Simulation summary

Q: What does r²SCAN give for Mg2 Pb5 S5 Se2 in #8 (-1% strain applied along the [010] axis)?
A: The maximum first-shell bond length around selenium is 3.251 angstrom and the average strain perpendicular to the loading direction is 0.297 %.

Q: What does HSE06@PBE give for thallium hexachlorostannate in #225 (+0.75% (001) biaxial strain)?
A: The calculated energy band gap is 3.42 eV.

Q: What does r²SCAN give for La2 Sb1 Se1 in #227?
A: The formation enthalpy is -1.91 eV/atom.

Task: estimate the HSE06 result for In3 P6 Sc2 Y1 in #156.
Answer: DOS within ~0.4 eV of EF 0.119 states/eV per atom